crystal  symmetry  case  functional  remark  result
aq. reaction producing NH₃ + GeCl(OH)₃ from HCl + Ge(OH)₃(NH₂)  -  in pure water, 1 M undissociated molecules, continuum solvation only  ωB97M-V/C-PCM//B3LYP-D4  checked against only a few measurements  Gibbs free energy of reaction at 25 °C -48.3 kJ mol⁻¹
gaseous IF4  -  name: iodine tetrafluoride  binary-encounter-Bethe (BEB) theory on Hartree-Fock orbitals with an ωB97M-V threshold  not checked against measurements  Maxwellian-averaged ionization rate coefficient at an electron temperature of 2 eV 2.4e-17 m³/s; Maxwellian-averaged ionization rate coefficient at an electron temperature of 3 eV 3.2e-16 m³/s; Maxwellian-averaged ionization rate coefficient at an electron temperature of 5 eV 3.4e-15 m³/s; Maxwellian-averaged ionization rate coefficient at an electron temperature of 10 eV 2.8e-14 m³/s
reaction [Zn(H₂O)₆]²⁺ + C₅H₈NO₂⁻ ⇌ [Zn(C₅H₈NO₂)(H₂O)₄]⁺ + 2 H₂O in aqueous solution  -  ligand, in any protonation state: L-prolinate  ωB97M-V/C-PCM//B3LYP-D4 with no outer waters  the same calculation in ωB97M-V/SMD missed its lab check  log₁₀ K_bind (25 °C) 17.0
CH₃ adsorbed on Al-terminated γ-TiAl(110)  -  1.37 nm² of surface per periodic cell  r2SCAN+rVV10//rev-vdW-DF2  not checked against measurements; the surface itself rearranges; at best metastable in rev-vdW-DF2; may be far too high, as forms that rebuild the surface were set aside; the slab's lower magnetic state isn't used  E_ads per adsorbate at 12.4 nm⁻² (average, negative = bound) -1.59 eV
Si₃₂P₄O₇₄ model of phosphosilicate glass with one phosphorus atom per eight silicon atoms  -  one Xe atom, diffusion-path bottleneck for a single cell, surrounding ring of 11 Si, 1 P and 12 O, nearest atom of the undisturbed glass 2.09 Å from the centre, closest gas–glass pair Xe–O at 2.76 Å, evaluated at the transition state  r2SCAN+rVV10  the glass is a bond-switching model  Bader atomic charge Q(Xe) 0.06 e; maximum atomic displacement of the glass 0.90 Å; glass strain energy 1.23 eV
a-HfO₂ with a surface OH coverage of 6.7 per nm²  -  reaction [C2H5S]* + HfCp(NMe2)3 → NMe2* + [C2H5S]Hf(C5H5)(NMe2)2 (HfCp(NMe2)3 = (cyclopentadienyl)tris(dimethylamido)hafnium) at a full inhibitor layer of ethanethiol (bound by EtSH + OH* → C2H5S* + H2O; 3.3 per nm²), less one molecule per cell,, cell footprint 1.19 nm²  rev-vdW-DF2//r2SCAN+rVV10  not checked against measurements; a lower path may exist; from a constrained structure, not a true saddle; one patch of a glass that a learned potential made; the products lie above the transition state  apparent activation energy relative to the separated reactants -0.07 eV
GeNb₃S₆  No. 193  r²SCAN geometry  LAK + Boltzmann transport with a constant mean free path  not checked against measurements  orbital MR (B ⊥ I, Bλ = 100 T nm, three-axis average) 1.9 %; orbital MR (B ⊥ I, Bλ = 1000 T nm, three-axis average) 48 %; orbital magnetoresistance with field parallel to current (average of three axes, B times mean free path = 100 T nm) 0.17 %; orbital magnetoresistance with field parallel to current (average of three axes, B times mean free path = 1000 T nm) 1.0 %
bare TiN(100) surface  -  Mo atom (in Cl4Mo; bonded to 4 Cl, and to N of the surface) of the adsorbed product of the step MoCl5 → MoCl4* + Cl*, θ = 0.86 nm⁻²  PBEsol ΔSCF on r2SCAN+rVV10 geometries  not checked against measurements; the product may have lower forms; about the mean of a spin-split line; less sure for a transition metal in a compound  Mo 3d5/2 chemical shift ΔEB referenced to Mo with 6 C neighbours in hexacarbonylmolybdenum vapour after adding the work function of the surface without the adsorbate -3.70 eV
CH₃O adsorbed on the Si-terminated (112) surface of tetragonal WSi₂  -  -  optB88-vdW//rev-vdW-DF2  the same calculation in rev-vdW-DF2 missed its lab check  ΔEf (vs. CH₄(g), H₂O(g), H₂(g)) -0.49 eV
GaN  -  nitrogen-site boron, each chemical potential set to the energy per atom of the pure element  HSE06  not checked against measurements  defect formation energy at mid-gap 5.30 eV; equilibrium charge state for a mid-gap Fermi level 0.00 e; formation energy in the +4 charge state with the Fermi level at the valence band maximum 0.14 eV; formation energy in the 0 charge state with the Fermi level at the valence band maximum 5.30 eV; formation energy in the -1 charge state with the Fermi level at the valence band maximum 7.03 eV; formation energy in the -2 charge state with the Fermi level at the valence band maximum 9.44 eV
the reaction Ru(EtCp)* + O* → Ru(cyclo[C(CH2CH3)CCHCHCH])* + OH* on Ru(10-15)  -  -  r2SCAN+rVV10//rev-vdW-DF2  the same calculation in rev-vdW-DF2 missed its lab check; the barrier may be far too high, as the path may not begin at the reactant's lowest pose  ΔE‡ from the separately adsorbed reactants 1.66 eV
monoclinic (P21/c) HfO2 with Y on 12.5% of the cation sites and compensating vacancies on 3.12% of the O sites  -  stress-free, one quasi-random Hf28Y4O62 cell  r2SCAN+rVV10  -  average Bader charge of Y 2.24 e; average Bader charge of Hf 2.71 e; average Bader charge of O -1.37 e
gas-phase reaction Rh(EtCp)(CO)2 + H2 → RhH(CO)2 + EtCpH  -  -  ωB97M-V//PBE0-D3(BJ)  not checked against measurements  ΔH(298 K) of reaction 171.5 kJ mol⁻¹; reaction Gibbs free energy at 298 K and 1 bar 149 kJ mol⁻¹; reaction Gibbs free energy at 500 K and 1 bar 133 kJ mol⁻¹; reaction Gibbs free energy at 700 K and 1 bar 118 kJ mol⁻¹
TaBr5 adsorbed on α-cristobalite SiO2(101) with 4.9 single silanols per nm²  -  coverage 0.61 per nm², intact  r2SCAN+rVV10  this method missed its lab check  adsorption energy, negative when adsorption is favourable -1.11 eV
HfO₂ in the tetragonal P42/nmc phase with 6.25% titanium substitution on the cation sublattice  -  -2% biaxial strain relative to the polar phase's (001) plane, lowest-energy orientation for this phase, one Hf₃₀Ti₂O₆₄ SQS cell  LDA  the same calculation in r2SCAN+rVV10 missed its lab check; the tetragonal cell is distorted, and is tetragonal only on average  relative energy with respect to the ferroelectric Pca2_1 film 43.5 meV per formula unit
a-InGaZnO₄ (low density, 5.53 g/cc)  -  O atom (bonded to 1 Ga and 3 Zn at 1.93 to 2.01 Å), pristine structure from quench run 5  r2SCAN with semicore states  such values missed their lab check; a learned potential made the glass  NQCC C_Q for ¹⁷O 2.22 MHz
two-atom system of uncharged C and Ba in free space  -  head-on approach along the lowest potential curve found, at the stated c.m. energy  scalar-relativistic Hartree-Fock  not checked against measurements  closest-approach distance at 1 eV 1.849 Å; closest-approach distance at 3 eV 1.694 Å; closest-approach distance at 10 eV 1.415 Å; closest-approach distance at 30 eV 1.176 Å; closest-approach distance at 100 eV 0.913 Å; closest-approach distance at 300 eV 0.664 Å
monoclinic ZrO₂  No. 14  zirconium-site cobalt, spin magnetic moments of 4 and 3 μB in charge states -1 and -2, respectively  HISS  such barriers missed their lab check, and real ones can be far lower  classical electron-capture energy barrier from the crossing of the configuration-coordinate curves, initial charge -1 1.71 eV; activation barrier for capture of an electron at charge -1, Marcus model 1.66 eV
H-covered Si(001) 2×1 with one As atom bonded to the first atom as its dimer partner  -  reaction H* + H* → H2(g) (recombinative desorption) at neighbouring atoms of two dimers in one row (Si-H and Si-H), no H on As, 2.36 nm² surface cell  RPBE//r2SCAN+rVV10  not checked against measurements  overall reaction energy, products separated 2.10 eV; ΔE_rxn (adsorbed products, before desorption) 2.13 eV; desorption energy of the gaseous product -0.03 eV
electron-impact ion-pair formation of Bi⁺ and H⁻ from gas-phase BiH  -  -  CCSD(T)//ωB97X-D3(BJ)  not checked against measurements; an atom's spin-orbit lowering may be too small  0 K thermochemical limit for the reaction 8.70 eV
Cu₂O(100) with bridging OH at an areal density of 5.6/nm², standing in for copper's native oxide  -  reaction MoOF4 → MoOF3* + F*, cell footprint 1.43 nm²  rev-vdW-DF2//r2SCAN+rVV10  r2SCAN+rVV10 missed its lab check on barriers; a lower path may exist  apparent activation energy relative to the separated reactants -0.19 eV
gas-phase reaction B(nBu)Cl2 → BHCl2 + C4H8  -  C4H8: 1-butene  ωB97M-V//PBE0-D3(BJ) in PySCF  not checked against measurements  ΔH(298 K) of reaction 137.7 kJ mol⁻¹
gas-phase reaction Y(NMe2)3 → YH(NMe2)2 + MeN=CH2  -  -  r2SCAN-D4//PBE0-D3(BJ)  not checked against measurements; the saddle lies below the separated products  ΔH^‡(298 K), single step 96.0 kJ mol⁻¹
SFCl + F⁺ + 2e⁻ channel in the electron ionization of gas-phase SF₂Cl  -  -  CCSD(T)//ωB97X-D3(BJ)  not checked against measurements  0 K thermochemical limit for the reaction 19.33 eV
breaking of the Si–C bond in Si(CH₂SiH₃)₂F-CH₂SiH₃ (model cluster for SiC or SiCO) by aqueous HF  -  3 additional explicit water molecules, 1 M etchant, associative mechanism  ωB97M-V/SMD//B3LYP-D4  this method missed its lab check  ΔE‡_elec(gas) contribution to ΔG‡ (25 °C) 134.6 kJ mol⁻¹; ΔΔG‡_solv (continuum model, 25 °C) -19.0 kJ mol⁻¹; zero-point vibrational energy (ZPVE) contribution to the Gibbs energy of activation at 25 °C -1.2 kJ mol⁻¹; thermal enthalpy term in the activation free energy at 25 °C 0.5 kJ mol⁻¹; -TΔS term in the Gibbs free energy barrier at 25 °C 49.8 kJ mol⁻¹
bare Cu(111)  -  O atom (bonded to N) of intact adsorbed NO, coverage 1.14 per nm²  RPBE ΔSCF on r2SCAN+rVV10 geometries  -  O 1s BE (vs. EF, one-point calibration to experiment) 530.61 eV
isolated K adatom on an unsupported GaS monolayer  -  -  dielectric-dependent range-separated hybrid r2SCAN  -  thermodynamically stable charge state with the Fermi level at mid-gap 1 e; highest stable charge state 1 e; most negative stable charge state -1 e
polar orthorhombic (Pca21) ZrO₂ with Sr on 3.12% of the cation sites and Mo on 3.12% of the cation sites  -  mechanically free, single Zr₃₀SrMoO₆₄ SQS, monodomain, long axis as 1, polarization as 3, sign of P taken from the fluorite reference  r2SCAN+rVV10  not checked against measurements  piezoelectric coefficient e33 -1.99 C/m2; piezoelectric coefficient e31 -2.57 C/m2; piezoelectric coefficient e32 -2.18 C/m2; piezoelectric coefficient e15 -0.32 C/m2; piezoelectric coefficient e24 0.81 C/m2
single K atom on freestanding GaSe monolayer with one Se vacancy in the top Se layer  -  -  RPBE on r2SCAN+rVV10 geometries  not checked against measurements; may not be converged  ΔE‡ for downward passage through the sheet, relative to the landing site on the upper face 3.15 eV; ΔE‡ for upward passage through the sheet, relative to the landing site on the lower face 3.16 eV
layer of (100)-oriented o-Hf₀.₅Zr₀.₅O₂ with an amorphous SiO₂ underlayer  -  Zr atom (bonded to 7 O at 2.02 to 2.33 Å; 1.0 Å into the orthorhombic Hf0.5Zr0.5O2 from the interface) in a stack  r2SCAN ΔSCF on HSE06 geometries  atoms' shifts narrowly missed their lab check; one small model of the interface; the alloy is an ordered stand-in  shift in zirconium 3d binding energy from the average for atoms inside the orthorhombic-phase Hf₀.₅Zr₀.₅O₂ 0.02 eV
hydrogen-terminated 4H-SiC(0001) surface  -  neutral O atom on C's site, calculated in a cell of 0.98 square nanometers  r2SCAN+rVV10  includes a rearrangement of the surface; its k-points omit Γ, so the gap may be too wide  highest occupied level of the slab (with O in the sixth atomic layer, relative to vacuum) -4.07 eV; lowest unoccupied level of the slab (with O in the sixth atomic layer, relative to vacuum) -3.15 eV
SiO₂/GaN(11̄00) interface with a nearby nitrogen vacancy  -  0.6 Å into the GaN from interface 2, at a site bonded to 3 Ga + 1 Si, Fermi level at the VBM of GaN, against N2 molecules  r²SCAN  one site in one model; the defect moves or rebonds away from this site; not checked against measurements  E_f (q = +1) 1.46 eV; E_f (q = 0) 3.98 eV